BaPdPt2O6 (space group Cmmm); r2SCAN+rVV10; formation enthalpy -1.12 eV per atom
Ge1 Mg2 O6 Sn1 (space group R3); DFT (PBEsol); lowest zone-centre optic mode frequency (negative when imaginary) 168.9 1/cm
V2BC (space group Amm2); DFT (PBEsol); mean density of states in a window of roughly ±0.2 eV centred on E_F 0.500 states/eV per atom; average Fermi velocity 4.059 10⁵ m/s
ScNiSi (space group P-62m); DFT (PBEsol); incompressibility 146 GPa
ilmenite-type NiTiO3, uniaxially strained by +4.5% along [1-100], zero transverse strain; rigid-ion Morse (force field) (remark: not the ground state); elastic strain energy 20.01 meV atom⁻¹; uniaxial stress (tension positive) 12.98 GPa
Al1 Hf1 Ir1 Mg1 (space group F-43m); SCAN; electron band mass 1.15 mₑ
Ca1 O1 (space group P6_3/mmc), +0.75% biaxial strain parallel to (0001); hybrid DFT (HSE06); calculated direct band gap 5.069 eV; vs experiment: unstrained Ca1 O1 (phase not stated): smallest direct gap = 6.93 eV (85 K, from exciton states)
Pt1 Se1 Te1 (space group P-3m1), uniaxially strained by -2.25% along [1-100], zero transverse strain; BEEF-vdW; mean density of states in a window of roughly ±0.2 eV centred on E_F 0.406 states/eV per atom; elastic strain energy 5.247 meV atom⁻¹; uniaxial stress (tension positive) -3.122 GPa